First-principles data

Formula, Symmetry, System, experimental value, Method, Remark, Result
FeAs3O9, Cc, at 600 K, -, r2SCAN+U, -, lattice contribution to the thermal conductivity parallel to a 1.5 W/mK; lattice thermal conductivity along the b axis 1.4 W/mK; phonon thermal conductivity parallel to c 1.3 W/mK
Ba5P2OS, Cmc21, -, -, r2SCAN+rVV10, -, enthalpy of formation -1.85 eV/atom
SrGa2SiO6, C2/c, -, -, HSE06, -, optical permittivity ε_opt 2.86; optical refractive index 1.69; linear birefringence 0.080; normal-incidence reflectance below the band gap 0.066; electronic dipole polarizability 12.4 Å³ per formula unit
Cu3TaTe4, P-43m, holes, -, HSE06 + spin-orbit coupling, -, thermoelectric power (TEP) at 900 K with doping of 1e+18 per cubic centimetre 615 μV/K; thermoelectric power (TEP) at 900 K with doping of 1e+19 per cubic centimetre 418 μV/K; thermoelectric power (TEP) at 900 K with doping of 1e+20 per cubic centimetre 232 μV/K; thermoelectric power (TEP) at 900 K with doping of 1e+21 per cubic centimetre 98 μV/K
SrCo2V2O8 (strontium cobalt vanadate), I41cd, at 600 K, -, r2SCAN+U, -, Λ_median of heat-carrying phonons 5.7 nm; median phonon group velocity (heat-carrying modes) 2.7 km s⁻¹; median lifetime of the phonons responsible for heat conduction 2.4 ps
ZnMnSi2O6, C2/c, -, -, r2SCAN+U, -, rms displacement of Si along the a axis at 298 K 0.067 Å; root mean square displacement (RMSD) of Si along the crystallographic b axis at 298 K 0.073 Å; Si c-axis RMS displacement at 298 K 0.063 Å; rms displacement of O along the a axis at 298 K 0.086 Å; root mean square displacement (RMSD) of O along the crystallographic b axis at 298 K 0.097 Å; O c-axis RMS displacement at 298 K 0.082 Å
pyrochlore Cu2Hg2SF6, -, -, -, r²SCAN, "has imaginary modes; may be too low, without LO-TO splitting", highest phonon frequency ω_max 413 cm^-1
Ni3Ti3Te2O16, Cm, -, -, r2SCAN+U and HSE06, -, optical permittivity ε_opt 5.02; ionic contribution to the dielectric constant 12.8; optical refractive index 2.24; linear birefringence 0.391; normal-incidence reflectance below the band gap 0.146; electronic dipole polarizability 37.6 Å³ per formula unit
ordered Ba0.5Sr0.25Ca0.25Te, P2/m, at 300 K, -, r2SCAN+rVV10, -, Λ_median of heat-carrying phonons 29 nm; median phonon group velocity (heat-carrying modes) 1.6 km s⁻¹; median lifetime of the phonons responsible for heat conduction 16 ps
CaMg5Ga2, Immm, -, -, r²SCAN, -, unscreened plasma energy ħω_pl 4.7 eV; root-mean-square Fermi velocity 0.74 ×10⁶ m/s; logarithmic moment ω_ln of the Eliashberg function 16 meV; λ-weighted rms phonon frequency √⟨ω²⟩ 20 meV; λ⟨(ħω)²⟩ 120 meV²; energy below which phonons contribute 50% of the EPC constant λ 17 meV
BaSb2B2O7, R32, negative charge carriers (e⁻), -, r2SCAN + spin-orbit coupling, -, thermoelectric power (TEP) at 600 K with doping of 1e+18 per cubic centimetre -652 μV/K; thermoelectric power (TEP) at 600 K with doping of 1e+19 per cubic centimetre -454 μV/K; thermoelectric power (TEP) at 600 K with doping of 1e+20 per cubic centimetre -256 μV/K; thermoelectric power (TEP) at 600 K with doping of 1e+21 per cubic centimetre -74 μV/K
BiZnF5, C2/c, -, -, r²SCAN, has imaginary modes; without LO-TO splitting, highest phonon wavenumber at q = 0 (without LO–TO splitting) 519 cm^-1
LaF3, P63/mmc, -, "LaF3 (P-3c1): cohesive energy = 6.13 eV per atom (heats of formation), density = 5.94 g/cm³ (given as specific gravity)", r²SCAN, -, energy above the hull (EAH) 19 meV atom⁻¹; cohesive energy per atom 6.13 eV/atom; crystal density 5.92 g/cc
Rb2MnCrS4, Fddd, at 300 K, -, r2SCAN+rVV10, -, κ_L 0.95 W/mK; lattice thermal conductivity without isotope scattering 0.96 W/mK; lattice thermal conductivity at a grain size of 100 nm 0.84 W/mK; phonon thermal diffusivity D_ph 0.68 mm²/s; C_V/V 1.40 MJ/(m³ K); mode-heat-capacity-weighted average anharmonic linewidth as a percentage of frequency 4.2
Mg2PdO4, Cmmm, -, -, r²SCAN, -, "constant-volume specific heat (Cv, 298 K) 0.581 J/g·K"
ordered SnSe0.25S0.75, Pm, holes in the valence band, -, HSE06 + spin-orbit coupling, -, thermoelectric power (TEP) at 300 K with doping of 1e+18 per cubic centimetre 486 μV/K; thermoelectric power (TEP) at 300 K with doping of 1e+19 per cubic centimetre 287 μV/K; thermoelectric power (TEP) at 300 K with doping of 1e+20 per cubic centimetre 89 μV/K; thermoelectric power (TEP) at 300 K with doping of 1e+21 per cubic centimetre 33 μV/K
InSiO3, P-31m, at 300 K, -, r²SCAN, -, lattice contribution to the thermal conductivity parallel to a 29 W/mK; lattice thermal conductivity along the b axis 29 W/mK; phonon thermal conductivity parallel to c 19 W/mK
C10H18O4Pb, P-1, holes, -, r2SCAN + spin-orbit coupling, -, thermoelectric power (TEP) at 300 K with doping of 1e+18 per cubic centimetre 671 μV/K; thermoelectric power (TEP) at 300 K with doping of 1e+19 per cubic centimetre 472 μV/K; thermoelectric power (TEP) at 300 K with doping of 1e+20 per cubic centimetre 274 μV/K; thermoelectric power (TEP) at 300 K with doping of 1e+21 per cubic centimetre 76 μV/K
Sc4ZnAl3, R-3m, -, -, r²SCAN, -, λ_e-ph 0.18; percentage of the electron-phonon coupling constant λ from the three lowest branches 22 %; T_c 0.00 K; anisotropic superconducting transition temperature 0.00 K; Sommerfeld constant γ including the electron-phonon factor (1 + λ) 9.6 mJ/(K² mol of formula units); spin-summed density of states at the Fermi energy 0.43 per eV per atom
Ba3VS5, Pnma, at 300 K, -, r2SCAN+rVV10, -, lattice contribution to the thermal conductivity parallel to a 0.86 W/mK; lattice thermal conductivity along the b axis 0.93 W/mK; phonon thermal conductivity parallel to c 0.98 W/mK
Ba3ZnTiWO9, P63mc, -, -, r²SCAN, -, average on-site harmonic force constant for barium 96 N/m; average on-site harmonic force constant for zinc 116 N/m; average on-site harmonic force constant for titanium 428 N/m; average on-site harmonic force constant for tungsten 639 N/m; average on-site harmonic force constant for oxygen 188 N/m
Nb3Sb2Te5, I-43m, -, -, r²SCAN, -, enthalpy of formation -0.46 eV/atom
Ag3VSe2S2, Cmm2, -, -, r2SCAN+rVV10, -, vibrational free energy at 50 K 30 meV atom⁻¹; vibrational free energy at 100 K 24 meV atom⁻¹; vibrational free energy at 200 K 0.0 meV atom⁻¹; vibrational free energy at 298 K -35 meV atom⁻¹; vibrational free energy at 600 K -183 meV atom⁻¹; vibrational free energy at 1000 K -438 meV atom⁻¹
NiCu, P63/mmc, -, -, r²SCAN, -, average on-site harmonic force constant for nickel 143 N/m; average on-site harmonic force constant for copper 148 N/m